compound	symmetry	system	functional	remark	result
LiCu$_3$SSe	P3m1	-	r²SCAN	-	formation energy from the elements -0.38 eV atom⁻¹
Pb3Zn2Te5	I-4m2	-	r²SCAN	-	formation energy from the elements -0.32 eV atom⁻¹
TeSe2	R-3m	+2% biaxial strain in the (0001) plane	vdW-DF-C09	-	volume 28.2 Å³ per atom
Sn$_2$GeSi	I$\bar{4}$2d	-	r²SCAN	-	volume 28.0 Å³ per atom
Mg$_2$LaCu	F$\bar{4}$3m	-	r²SCAN	-	lattice constant a 7.143 Å; mass density 4.576 g/cc; mean nearest-neighbour (NN) spacing 3.093 Å
Fr$_2$NbOF$_5$	I4mm	uniaxial strain ∥ [100]: -3%	r²SCAN	-	static k value 6.3
CsNaAuBi	Ama2	-	r²SCAN	doubtful	average ε$_∞$ 9.690; static refractive index n(0) averaged over directions 3.113
gallium vanadate	I4$_1$/a	-	HISS	-	softest optical mode frequency at q = 0 (negative if unstable) 47.34 1/cm